First-principles data

With HSE06, we obtain for orthorhombic MgAg2TeSe4 (Imma) (biaxially strained by -0.5% in the (010) plane) an electronic DOS in a window of about ±0.4 eV centered on the Fermi energy of 0.131 states/eV per atom.
With HSE06, we obtain for trigonal Sc3As2Se (P-3m1) (uniaxial strain ε = +1.5% along [11-20]) a calculated bandgap energy of 0.00 eV.